Calculated properties

| compound | system | theory | remark | density of electronic states g(E) within roughly 0.4 eV on either side of the Fermi level [states/eV per atom] |
|---|---|---|---|---|
| L12 Pd3Ti | Sb replacing Ti, 1 in 8 | revTPSS | doubtful: the average over energy may be far from the value at the Fermi level itself, and can even change the other way | 0.523 |